Simulation summary

Within r2SCAN+rVV10, the etch step (*Si)SiF3 + F2(g) → *SiF + SiF4(g) (F2 breaking the last Si-Si back bond; once the site has reacted with 2 F2) on Si(111), with one F on each top Si atom (1.15 nm² cell) (remark: an adsorbed atom starts beneath the surface; other bonds change too; the product probably lies well above its usual form) is found to have a zero-point correction to the reaction energy (from the separated reactants to the separated products) of 0.06 eV.